r2SCAN predicts that cubic AlFe3 (Pm-3n, no. 223) has an unscreened free-carrier plasma energy ħω_p of 5.43 eV, a lowest bulk plasmon energy of 19.14 eV, a plasmonic FOM (−Re ε/Im ε) at 633 nm of 0.32, a solar absorptance at zero transmittance of 35 %, a visible light transmittance of a 10 nm film of 22 % and an average imaginary part of the interband relative permittivity (800–2500 nm) of 33.
r2SCAN gives Hf6Rh7Al16 (Fm-3m) an unscreened free-carrier plasma energy ħω_p of 2.47 eV, a solar absorptance at zero transmittance of 47 %, a visible light transmittance of a 10 nm film of 23 % and an average imaginary part of the interband relative permittivity (800–2500 nm) of 34.
r2SCAN gives Ba2Pt4AuAs3 (P-4m2) an unscreened free-carrier plasma energy ħω_p of 3.91 eV, a lowest unscreened intraband plasma energy over electric-field directions of 2.68 eV, a lowest bulk plasmon energy of 12.47 eV, a solar absorptance at zero transmittance of 49 %, a visible light transmittance of a 10 nm film of 30 % and a hyperbolic bandwidth of 0.00 eV.
r2SCAN gives rhombohedral Ca4N8ScTa3 (R-3m, no. 166) an unscreened free-carrier plasma energy ħω_p of 4.22 eV, a lowest unscreened intraband plasma energy over electric-field directions of 3.82 eV, a lowest bulk plasmon energy of 1.63 eV, an energy width of the transparent range above the plasmon of 0.92 eV, a solar absorptance at zero transmittance of 59 % and a visible light transmittance of a 10 nm film of 86 %.
r2SCAN predicts that Y3NiIn5 (P-62m) has an unscreened free-carrier plasma energy ħω_p of 2.57 eV, a lowest unscreened intraband plasma energy over electric-field directions of 2.04 eV, a lowest bulk plasmon energy of 12.61 eV, a solar absorptance at zero transmittance of 46 %, a visible light transmittance of a 10 nm film of 25 % and a hyperbolic bandwidth of 0.00 eV.
r2SCAN gives tetragonal Al4SiSr2Zn3 (P-4m2, no. 115) an unscreened free-carrier plasma energy ħω_p of 4.16 eV, a lowest unscreened intraband plasma energy over electric-field directions of 2.95 eV, a lowest bulk plasmon energy of 12.87 eV, a solar absorptance at zero transmittance of 40 %, a visible light transmittance of a 10 nm film of 19 % and a hyperbolic bandwidth of 0.00 eV.
r2SCAN predicts that monoclinic MoRu2V8 (C2/m, no. 12) has an unscreened free-carrier plasma energy ħω_p of 4.87 eV, a lowest unscreened intraband plasma energy over electric-field directions of 4.59 eV, a lowest bulk plasmon energy of 10.71 eV, a solar absorptance at zero transmittance of 35 %, a visible light transmittance of a 10 nm film of 13 % and a hyperbolic bandwidth of 0.00 eV.
r2SCAN predicts that rhombohedral GePSc2 (R-3m, no. 166) has an unscreened free-carrier plasma energy ħω_p of 4.19 eV, a lowest unscreened intraband plasma energy over electric-field directions of 2.46 eV, a lowest bulk plasmon energy of 16.84 eV, a threshold photon energy ħω_ib for interband absorption of 0.34 eV, a solar absorptance at zero transmittance of 49 % and a visible light transmittance of a 10 nm film of 32 %.
r2SCAN predicts that CaRhPdP2 (I-4m2) has an unscreened free-carrier plasma energy ħω_p of 3.91 eV, a lowest unscreened intraband plasma energy over electric-field directions of 2.93 eV, a lowest bulk plasmon energy of 16.17 eV, a plasmonic FOM (−Re ε/Im ε) at 633 nm of 0.13, a solar absorptance at zero transmittance of 49 % and a visible light transmittance of a 10 nm film of 40 %.
r2SCAN predicts that hexagonal CGaNbSc (P-6m2, no. 187) has an unscreened free-carrier plasma energy ħω_p of 3.87 eV, a lowest unscreened intraband plasma energy over electric-field directions of 1.29 eV, a lowest bulk plasmon energy of 15.76 eV, a plasmonic FOM (−Re ε/Im ε) at 633 nm of 0.04, a solar absorptance at zero transmittance of 46 % and a visible light transmittance of a 10 nm film of 26 %.
r2SCAN predicts that orthorhombic AgPdPt6 (Amm2, no. 38) has an unscreened free-carrier plasma energy ħω_p of 5.03 eV, a lowest unscreened intraband plasma energy over electric-field directions of 4.56 eV, a plasmonic FOM (−Re ε/Im ε) at 633 nm of 0.94, a solar absorptance at zero transmittance of 24 %, a visible light transmittance of a 10 nm film of 23 % and a hyperbolic bandwidth of 0.00 eV.
r2SCAN gives Mg4Ag3Zn (R-3m) an unscreened free-carrier plasma energy ħω_p of 8.09 eV, a lowest unscreened intraband plasma energy over electric-field directions of 7.96 eV, a lowest bulk plasmon energy of 8.96 eV, a plasmonic FOM (−Re ε/Im ε) at 633 nm of 1.3, a solar absorptance at zero transmittance of 18 % and a visible light transmittance of a 10 nm film of 19 %.